formula & case & theory & remark & abs(E_domain 1 − E_domain 2) of the defect [eV] \\
\hline
Al-for-Hf substitution at the (010)-plane 180° ferroelectric domain wall in o-phase (Pca2_1) Hf0.5Zr0.5O2 & with the tetragonal pattern kept and the polar layers in register, cations ordered in planes that alternate along c, at +1% biaxial strain across the polar axis, charge -1, defect at (0, 0, 0) of the non-polar parent's cell, one defect per 53 Å² of wall & r2SCAN+rVV10 & not checked against measurements; uncorrected for its images' field, which can attract the wall & 0.000 \\
Y_Zr–V_O pair at the 180° (100) DW in polar o-phase ZrO2 (Pca2_1) & with the tetragonal pattern reversed and the polar layers in register, charge +1, defect at (0, 0, 0) and (-0.25, -0.25, 0.25) of the non-polar parent's cell, 3-fold O site, one defect per 51 Å² of wall & r2SCAN+rVV10 & not checked against measurements; uncorrected for its images' field, which can attract the wall & 0.005 \\